[DFT (PBEsol)] SrNiZnGe2 in No. 107: formation energy = -0.42 eV per atom
[rVV10] TiTaNb2Mo4 in R-3m (remark: doubtful: it includes the strain energy of another functional's geometry): formation energy = -0.10 eV per atom
[BEEF-vdW] lithium nitride in No. 221, uniaxially strained by -1% along [001]: energy relative to the unstrained cell = 0.663 meV/atom, uniaxial stress, positive in tension = -1.245 GPa
[SG4] NaCl-type hafnium monocarbide: calculated band gap = 0.00 eV